First-principles data

compound & space group & system & theory & remark & result \\
\hline
Ba2InTe4 & P21/m, no. 11 & - & DFT (PBEsol) & - & density of states within about 0.4 eV of the Fermi energy 0.083 states/eV per atom \\
Mn3Pt5 & P2/m, no. 10 & -1% biaxial strain in the (001) plane & DFT (r2SCAN) & - & density of states within about 0.4 eV of the Fermi energy 0.512 states/eV per atom; highest spin magnetic moment among all atomic sites 3.943 μ_B \\
Ba6Mn2N6O & R-3, no. 148 & - & DFT (LDA) & - & density of states within about 0.4 eV of the Fermi energy 0.535 states/eV per atom; spin polarization P close to the Fermi level 23.47 %; highest spin magnetic moment among all atomic sites 0.401 μ_B \\
Al4CoNiO8 & F-43m, no. 216 & - & LDA+U & not the ground state & density of states within about 0.4 eV of the Fermi energy 0.266 states/eV per atom; spin polarization P close to the Fermi level -100 %; highest spin magnetic moment among all atomic sites 2.574 μ_B \\